Calculated properties

formula  symmetry  system  method  remark  result
Pb4Mg2Se5Te  P-3m1  -  PET-OMAD-S (machine-learned potential)  -  cell volume per atom 26.6 Å3/atom
SrCu6F8  R-3  +0.75% biaxial strain in the (0001) plane  PBEsol  doubtful  hole effective mass (harmonic mean over directions) 5.272 m₀
ordered Na0.25Li0.75TaO3  Im-3  -  HSE06  -  computed Eg^dir 4.060 eV
WRu4NiAl2  R-3m  +2.4% biaxial strain in the (10-10) plane  HSEsol  -  computed band-gap energy 0.00 eV